formula	symmetry	system	lab value	method	remark	result
ordered SrZr0.5Ti0.5O3	I4/m	(100) surface, t_film = 8.4 Å	-	PBE	doubtful: it includes the strain energy of another functional's geometry	E_surf 1.12 J/m2
TiTa3C3	R3m	(11-20) surface, t_film = 4.6 Å	-	PBE	-	average DOS within approximately ±0.2 eV of the Fermi level 0.672 states/eV per atom
NbC	P63/mmc	(10-10) surface, t_film = 9.6 Å	NbC (Fm-3m): mean surface energy = 2.35 J/m²	PBE	-	E_surf 2.02 J/m2
InGa2Al2As5	R3m	-	-	PBE	-	frequency of the lowest Γ-point optical mode (negative values denote imaginary frequencies) 38.05 cm^-1
PbGe	F-43m	(110) surface, t_film = 11.4 Å	-	PBE	-	E_vac − EF 4.32 eV
FeCoNi2B2	Fmm2	(110) surface, t_film = 5.4 Å	-	PBEsol	-	E_vac − EF 4.71 eV
AlB3N2P2	Imm2	-	-	PBE	-	cell volume per atom 14.4 Å³/atom
ordered TaW0.5Mo0.5P2	Cm	neutral P vacancy defect (next to 1 Mo, 2 Ta and 3 W), pure-element reservoirs, 24-atom supercell	-	LAK	doubtful: it includes the strain energy of another functional's geometry	formation energy 3.27 eV
α-AuTi3	-	(111) surface, t_film = 13.9 Å	-	PBEsol	-	average nearest-neighbor distance ⟨dNN⟩ 2.818 Å; separation of the film's two opposite outermost atomic planes 11.57 Å; minimum interatomic distance 2.805 Å
CuAl3	R-3m	(11-20) surface, t_film = 8.5 Å	-	PBE	-	E_surf 0.97 J/m2
zinc-blende AlAs	F-43m	(110) surface, t_film = 10.1 Å	AlAs (zincblende, F-43m): electron affinity = 3.5 eV (298 K)	r2SCAN+rVV10	-	EA 4.53 eV
ordered Zr0.5Ti0.5Sn	Pmn21	-	-	PET-MAD-S 1.6 (machine-learned potential)	-	K0 97 GPa